Computed values

According to DFT (r2SCAN), N on O's site next to interstitial H in rutile SnO2 (P42/mnm) (charge 0, Cs symmetry, local vibrational mode: the 4th highest of 4, in a phonon gap) (remark: its lab check passed, but had no case like this) has an isotope shift of the harmonic wavenumber (D in place of the defect's H) of -8.3 cm-1, a harmonic H/D wavenumber ratio (D in place of the defect's H) of 1.020 and an isotope shift of the harmonic wavenumber (¹⁵N in place of ¹⁴N at the defect's N) of -8.6 cm-1. At the DFT (r2SCAN) level, a pair made of a fluorine interstitial defect and an oxygen interstitial defect (F$_{i}$–O$_{i}$) in zinc blende SiGe (F-43m, cubic) (an ordered alloy, charge +1, Cs symmetry, local vibrational mode: the highest of 5, mainly a stretch of Si-O) shows an isotope shift of the harmonic wavenumber (¹⁸O in place of ¹⁶O at the defect's O) of -38.9 cm-1 and an isotope shift of the harmonic wavenumber (³⁰Si in place of ²⁸Si at a Si 1.61 Å from the defect's O) of -9.2 cm-1. At the DFT (r2SCAN) level, a pair made of nitrogen on the sulfur site and niobium on the tungsten site (N$_{S}$–Nb$_{W}$) in 2H-WS$_2$ (2H polytype, at the measured lattice, charge 0, Cs symmetry, local vibrational mode: the highest of 5) shows an isotope shift of the harmonic wavenumber (¹⁵N in place of ¹⁴N at the defect's N) of -19.7 cm-1. At the DFT (r2SCAN) level, interstitial N next to interstitial N in wurtzite GaN (P63mc) (charge 0, C1 symmetry, local vibrational mode: the 4th highest of 7 found about its light atoms, in a phonon gap) (remark: its lab check passed, but had no case like this) shows an isotope shift of the harmonic wavenumber (¹⁵N in place of ¹⁴N at both of the defect's N) of -3.9 cm-1 and an isotope shift of the harmonic wavenumber (¹⁵N in place of ¹⁴N at a nearby N) of -6.5 cm-1. At the DFT (r2SCAN) level, Sc on Hf's site next to Si on Hf's site in monoclinic HfO2 (P21/c) (charge -2, C1 symmetry, local vibrational mode: the highest of 2, mainly a stretch of O-Si) (remark: its lab check passed, but had no case like this) shows an isotope shift of the harmonic wavenumber (³⁰Si in place of ²⁸Si at the defect's Si) of -4.8 cm-1 and an isotope shift of the harmonic wavenumber (¹⁸O in place of ¹⁶O at an O 1.65 Å from the defect's Si) of -35.6 cm-1. At the DFT (r2SCAN) level, a pair made of gallium on the silicon site and magnesium on the silicon site (Ga$_{Si}$–Mg$_{Si}$) in 4H-SiC (P6$_3$mc, hexagonal) (4H polytype, charge -1, Cs symmetry, local vibrational mode: the highest of 3, mostly of atoms other than the defect's Mg, in a phonon gap) (remark: its lab check passed, but had no case like this; the ground state's spin is unsure) shows an isotope shift of the harmonic wavenumber (²⁶Mg in place of ²⁴Mg at the defect's Mg) of -1.4 cm-1 and an isotope shift of the harmonic wavenumber (¹³C in place of ¹²C at a C 2.05 Å from the defect's Mg) of -14.7 cm-1. According to DFT (r2SCAN), a pair made of interstitial nitrogen and interstitial nitrogen (N$_{i}$–N$_{i}$) in wurtzite AlN (P6$_3$mc, hexagonal) (charge 0, C1 symmetry, local vibrational mode: the 3rd highest of 3) has an isotope shift of the harmonic wavenumber (¹⁵N in place of ¹⁴N at both of the defect's N) of -19.2 cm-1 and an isotope shift of the harmonic wavenumber (¹⁵N in place of ¹⁴N at an N 1.39 Å from the defect's N) of -14.0 cm-1. According to DFT (r2SCAN), a pair made of cadmium on the gallium site and oxygen on the phosphorus site (Cd$_{Ga}$–O$_{P}$) in zinc blende GaP (F-43m, cubic) (charge -2, Cs symmetry, local vibrational mode: the only one) has an isotope shift of the harmonic wavenumber (¹⁸O in place of ¹⁶O at the defect's O) of -33.4 cm-1. At the DFT (r2SCAN) level, Al on Zn's site next to Cu on Zn's site in wurtzite ZnO (P63mc) (charge 0, C1 symmetry, local vibrational mode: the highest of 7, mainly a stretch of O-Al) (remark: its lab check passed, but had no case like this; the structure may be metastable in r2SCAN) shows an isotope shift of the harmonic wavenumber (¹⁸O in place of ¹⁶O at an O 1.75 Å from the defect's Al) of -24.6 cm-1. According to DFT (r2SCAN), a pair made of carbon on the aluminum site and silicon on the aluminum site (C$_{Al}$–Si$_{Al}$) in corundum (Al$_2$O$_3$) (charge -1, C1 symmetry, local vibrational mode: the 3rd highest of 5) (remark: its lab check passed, but had no case like this) has an isotope shift of the harmonic wavenumber (³⁰Si in place of ²⁸Si at the defect's Si) of -12.0 cm-1. At the DFT (r2SCAN) level, a pair made of carbon on the oxygen site and niobium on the zirconium site (C$_{O}$–Nb$_{Zr}$) in monoclinic ZrO$_2$ (P2$_1$/c, monoclinic) (charge +3, at a 3-fold site of O, C1 symmetry, local vibrational mode: the only one) (remark: its lab check passed, but had no case like this) shows an isotope shift of the harmonic wavenumber (¹³C in place of ¹²C at the defect's C) of -26.8 cm-1. According to DFT (r2SCAN), a pair made of nitrogen on the oxygen site and an oxygen monovacancy (N$_{O}$–V$_{O}$) in tetragonal SnO (charge -1, C1 but nearly C2 symmetry, local vibrational mode: the only one) (remark: its lab check passed, but had no case like this; may lie within the host's longitudinal optical band) has an isotope shift of the harmonic wavenumber (¹⁵N in place of ¹⁴N at the defect's N) of -13.5 cm-1. At the DFT (r2SCAN) level, a pair made of silicon on the indium site and an oxygen monovacancy (Si$_{In}$–V$_{O}$) in cubic In$_2$O$_3$ (charge +3, C1 symmetry, local vibrational mode: the 3rd highest of 4, mainly a stretch of O-Si) (remark: its lab check passed, but had no case like this) shows an isotope shift of the harmonic wavenumber (³⁰Si in place of ²⁸Si at the defect's Si) of -4.6 cm-1 and an isotope shift of the harmonic wavenumber (¹⁸O in place of ¹⁶O at an O 1.69 Å from the defect's Si) of -24.0 cm-1.